| compound | symmetry | case | functional | result |
|---|---|---|---|---|
| trigonal La6Ir2Cu | P-31m, #162 | - | DFT (PBEsol) | heat of formation -0.29 eV/atom |
| RuB | P-6m2 | - | r2SCAN+rVV10 | heat of formation -0.36 eV/atom |
| Cu4SbP10 | R3m | - | DFT (r2SCAN) | B0 82 GPa |
| monoclinic Bi4TeS5 (20-1) | Cm, #8 | - | r2SCAN+rVV10 | surface energy per unit area 0.43 J/m² |
| Hf3AlC2 MAX phase | P6_3/mmc, #194 | Si interstitial defect (Si(i)) | DFT (r2SCAN) | interstitial silicon binding energy 0.86 eV; change in cell volume induced by one extra silicon atom 2.1 Å³; change in total cell magnetisation on addition of one silicon atom 0.00 Bohr magnetons |
| tetragonal Rb2MgV2O7 (102) | P-42_1m, #113 | - | r2SCAN+U | surface energy per unit area 0.44 J/m² |
| tetragonal Ag3BiSe4 (102) | I-42m, #121 | - | r2SCAN+rVV10 | E_vac − EF 5.54 eV |
| spinel Ni2GeO4 | - | gap: HSE06, wavelength: 589, thickness: 500 | an independent-particle absorption spectrum (r2SCAN, shifted to HSE06's gap) | computed absorption onset offset E_onset − Eg 0.36 eV; index of refraction n for 589 nm light 2.09; optical anisotropy Δn (589 nm) 0.016 |